DFT results

## monoclinic Cd6S2Te3Se (Cm)
Stillinger-Weber (force field) results
bulk modulus: 49 GPa

## tetragonal AgCuSc2Se4 (I-42m), [001] axis strained by +1.5%, remaining dimensions unchanged
r²SCAN results
mean distance to the nearest neighbour: 2.509 Å
shortest distance from Sc to its first shell of neighbours: 2.587 Å
longest distance from Sc to its first shell of neighbours: 2.587 Å

## LaAuGa6 (P4/mmm), at 5 GPa
PET-OMAD-S (machine-learned potential) results
volume: 18.2 Å³ per atom

## trigonal KBaBiI6 (P312)
r²SCAN results
remark: without LO-TO splitting
highest zone-center phonon frequency: 116 cm⁻¹

## monoclinic LaAlSe2 (P21)
PBE0 results
remark: without LO-TO splitting
highest zone-center phonon frequency: 331 cm⁻¹

## cubic MnGa (P213)
PBEsol+SOC results
net magnetic moment: 1.41 μB per atom

## Ca4TeSeF4 (Cmmm), +1% biaxial strain in the (001) plane
GGA-PBEsol results
remark: without LO-TO splitting
highest zone-center phonon frequency: 371 cm⁻¹

## tetragonal Co2AlSi (P4/mmm)
GAM results
formation energy: -0.78 eV per atom

## rhombohedral indium sulfide (In2S3) (R-3c), (10-10)-plane biaxial strain: -0.5%
DD-r2SCANH results
calculated band gap: 1.82 eV
measured: unstrained In2S3 (I41/amd): band gap 1.96 eV

## monoclinic SnPbS4 (P21/c)
rev-vdW-DF2 results
remark: doubtful: it includes the strain energy of another functional's geometry
formation energy: -0.38 eV per atom

## Zn6S2Se3Te (P3m1)
GGA-PBEsol results
shear modulus (Hill average): 28.58 GPa
Young's modulus (Hill average): 74.77 GPa
elastic constant C11: 105.0 GPa
elastic constant C12: 48.16 GPa
elastic constant C13: 37.87 GPa

## rhombohedral YZnNS (R-3m)
LDA results
remark: doubtful: it includes the strain energy of another functional's geometry
formation energy: -1.06 eV per atom